DFT results

Q: What does r²SCAN+DMFT at 600 K with a fixed double counting, paramagnetic give for In<sub>3</sub>RhNi<sub>2</sub> in No. 65 (double counting: fixed, bands: r2scan, kelvin: 600)?
A: The paramagnetic DMFT band gap is 0.0 eV, the mass renormalisation factor within DMFT is 1.22, the electronic specific heat coefficient γ per formula unit from dynamical mean-field theory is 6.8 mJ/(mol K²), the largest long-lived local moment along one axis in paramagnetic DMFT is 0.06 μB and the highest DMFT-calculated instantaneous local moment along the quantization axis is 1.15 μB.

Task: estimate the PBEsol+DMFT at 600 K with U = 7 eV and a fixed double counting, paramagnetic result for InPd<sub>8</sub>Ni<sub>6</sub> in No. 69 (u: 7.0, double counting: fixed, kelvin: 600).
Answer: paramagnetic DMFT band gap 0.0 eV, mass renormalisation factor within DMFT 2.20, electronic specific heat coefficient γ per formula unit from dynamical mean-field theory 195.3 mJ/(mol K²), largest long-lived local moment along one axis in paramagnetic DMFT 0.50 μB and highest DMFT-calculated instantaneous local moment along the quantization axis 1.07 μB

Task: estimate the PBEsol+DMFT at 600 K with J = 0.76 eV and a fixed double counting, paramagnetic result for Al<sub>8</sub>Fe<sub>4</sub>La in No. 1 (j: 0.76, double counting: fixed, kelvin: 600).
Answer: paramagnetic DMFT band gap 0.0 eV, largest long-lived local moment along one axis in paramagnetic DMFT 1.78 μB and highest DMFT-calculated instantaneous local moment along the quantization axis 2.31 μB

Q: What does PBEsol+DMFT at 600 K, paramagnetic give for Ru3O8 in P21/c (double counting: following, bands: pbesol, kelvin: 600)?
A: The paramagnetic DMFT band gap is 0.0 eV, the mass renormalisation factor within DMFT is 1.30, the electronic specific heat coefficient γ per formula unit from dynamical mean-field theory is 22.7 mJ/(mol K²), the largest long-lived local moment along one axis in paramagnetic DMFT is 0.35 μB and the highest DMFT-calculated instantaneous local moment along the quantization axis is 1.72 μB.